When Cu2MgSiSe4 (I-42m) is calculated with BEEF-vdW, the ΔHf is -0.53 eV per atom.
When Au2Sb (P63/mmc) is calculated with mBEEF, the theoretical E_gap is 0.00 eV.
When Mn2Bi (P4/nmm) is calculated with AM05 (remark: not the ground state), the average volume per atom is 17.0 Å³ per atom.
When CuRbTe (P6_3/mmc) is calculated with BEEF-vdW, the lowest Γ-point phonon frequency excluding acoustic modes (imaginary reported as negative) is 34.73 cm^-1.
We ran SevenNet-l3i5 (machine-learned potential) on MgZn2Al2O6 (R3m) and found that its shear modulus (VRH average) is 52.91 GPa, its E_VRH is 143.0 GPa, its elastic constant C11 is 231.0 GPa, its elastic constant C12 is 146.8 GPa, its elastic constant C13 is 97.38 GPa and its elastic constant C33 is 300.9 GPa.
When AlZr2 (I4/mcm) is calculated with DFT (LDA), the DOS within ~0.2 eV of EF is 1.188 states/eV per atom.
When InY4Zn2Al (R-3m) is calculated with PET-OMAD-S (machine-learned potential) (remark: without LO-TO splitting), the highest optical phonon frequency at Γ is 256 cm^-1.
When Pt2TiYCa (I-4m2) is calculated with DFT-r2SCAN, the basal-plane ρe-ph at 300 K is 59.71 μΩ-cm, the c-axis ρe-ph at 300 K is 53.29 μΩ-cm, the electron-phonon coupling strength λ is 0.388 and the electronic mean free path ℓ at 300 K is 3.667 nm.